First-principles data

Crystal	Case	Functional	Remark	Result
bare TiN(100)	MoO2Cl2 adsorbed on a full inhibitor layer of 2,2,6,6-tetramethyl-3,5-heptanedione (enol) (bound by Hthd → C11H19O2* + ½ H2; 1.7 per nm²), less one molecule per cell,, 1.78 nm² cell	transition-state theory on rev-vdW-DF2//r²SCAN+rVV10	not checked against measurements; its electronic state is in doubt; with estimated vibrations	Arrhenius activation energy of molecular desorption (400 °C) 3.99 eV; log10 of the rate constant of molecular desorption in s⁻¹ (250 °C) -19.4; log10 of the rate constant of molecular desorption in s⁻¹ (400 °C) -10.8; log10 of the rate constant of molecular desorption in s⁻¹ (550 °C) -5.4
non-crystalline HfO2 with 6.7 surface OH groups per square nanometer	diethylzinc adsorbed on a full inhibitor layer of (dimethylamino)trimethylsilane (bound by SiMe3(NMe2) + H* → SiC3H9* + C2H7N; 2.5 per nm²), 1.19 nm² cell	transition-state theory on ωB97M-V//r²SCAN+rVV10	not checked against measurements; one patch of a glass that a learned potential made; with estimated vibrations	Arrhenius activation energy of molecular desorption (250 °C) 0.57 eV; log10 of the rate constant of molecular desorption in s⁻¹ (150 °C) 10.2; log10 of the rate constant of molecular desorption in s⁻¹ (250 °C) 11.5; log10 of the rate constant of molecular desorption in s⁻¹ (350 °C) 12.4
amorphous Si3N4 with surface densities of 4.3 NH2 and 4.3 NH per nm²	HfCl4 adsorbed on a full inhibitor layer of phenol (bound by phenol → C6H5O* + H*; 1.7 per nm²), 1.16 nm² cell	transition-state theory on ωB97M-V//r²SCAN+rVV10	not checked against measurements; one patch of a glass that a learned potential made; the slab has a lower form; with estimated vibrations	Arrhenius activation energy of molecular desorption (250 °C) 2.10 eV; log10 of the rate constant of molecular desorption in s⁻¹ (150 °C) -6.2; log10 of the rate constant of molecular desorption in s⁻¹ (250 °C) -1.4; log10 of the rate constant of molecular desorption in s⁻¹ (350 °C) 1.8
clean (111) facet of Cu	tricarbonyl(trimethylenemethane)ruthenium adsorbed on a full inhibitor layer of 1,2,4-triazole (bound by triazole → C2H2N3* + ½ H2; 5.4 per nm²), less one molecule per cell,, 1.48 nm² cell	transition-state theory on r²SCAN+rVV10	not checked against measurements; the inhibitors move aside, over an unknown barrier; with estimated vibrations	Arrhenius activation energy of molecular desorption (250 °C) 0.49 eV; log10 of the prefactor of molecular desorption in s⁻¹ (250 °C) 17.6; log10 of the rate constant of molecular desorption in s⁻¹ (150 °C) 11.7; log10 of the rate constant of molecular desorption in s⁻¹ (250 °C) 12.8
Si-OH/Ge-H-terminated Si0.5Ge0.5(100), every dimer having OH on its Si and H on its Ge, on alternate sides of the row	bis(ethylcyclopentadienyl)ruthenium adsorbed on a full inhibitor layer of (dimethylamino)trimethylsilane (bound by SiMe3(NMe2) + H* → SiC3H9* + C2H7N; 3.3 per nm²), less one molecule per cell,, 1.22 nm² cell	transition-state theory on r²SCAN+rVV10	not checked against measurements; one random arrangement of the alloy; with estimated vibrations	Arrhenius activation energy of molecular desorption (250 °C) 0.81 eV; log10 of the prefactor of molecular desorption in s⁻¹ (250 °C) 18.2; log10 of the rate constant of molecular desorption in s⁻¹ (150 °C) 8.5; log10 of the rate constant of molecular desorption in s⁻¹ (250 °C) 10.4; log10 of the rate constant of molecular desorption in s⁻¹ (350 °C) 11.7
amorphous Al2O3 with 7.2 OH per nm²	diethylzinc adsorbed on a full inhibitor layer of (dimethylamino)trimethylsilane (bound by SiMe3(NMe2) + H* → SiC3H9* + C2H7N; 2.7 per nm²), 1.11 nm² cell	transition-state theory on r²SCAN+rVV10	not checked against measurements; one patch of a glass that a learned potential made; the slab has a lower form; with estimated vibrations	Arrhenius activation energy of molecular desorption (250 °C) 0.63 eV; log10 of the prefactor of molecular desorption in s⁻¹ (250 °C) 17.0; log10 of the rate constant of molecular desorption in s⁻¹ (150 °C) 9.4; log10 of the rate constant of molecular desorption in s⁻¹ (250 °C) 10.9; log10 of the rate constant of molecular desorption in s⁻¹ (350 °C) 11.9
non-crystalline SiO2 with 4.1 surface OH groups per square nanometer	bis(cyclopentadienyl)nickel adsorbed on a full inhibitor layer of (dimethylamino)trimethylsilane (bound by SiMe3(NMe2) + H* → SiC3H9* + C2H7N; 2.8 per nm²), 1.45 nm² cell	transition-state theory on rev-vdW-DF2//r²SCAN+rVV10	not checked against measurements; one patch of a glass that a learned potential made; the slab has a lower form; with estimated vibrations	Arrhenius activation energy of molecular desorption (250 °C) 0.37 eV; log10 of the rate constant of molecular desorption in s⁻¹ (150 °C) 11.8; log10 of the rate constant of molecular desorption in s⁻¹ (250 °C) 12.7
clean (110) facet of W	(cyclopentadienyl)tris(dimethylamido)zirconium adsorbed on a full inhibitor layer of aniline (bound by aniline → C6H6N* + ½ H2; 2.7 per nm²), less one molecule per cell,, 1.48 nm² cell	transition-state theory on r²SCAN+rVV10	not checked against measurements; with estimated vibrations	Arrhenius activation energy of molecular desorption (250 °C) 1.85 eV; log10 of the prefactor of molecular desorption in s⁻¹ (250 °C) 24.1; log10 of the rate constant of molecular desorption in s⁻¹ (150 °C) 2.1; log10 of the rate constant of molecular desorption in s⁻¹ (250 °C) 6.3; log10 of the rate constant of molecular desorption in s⁻¹ (350 °C) 9.2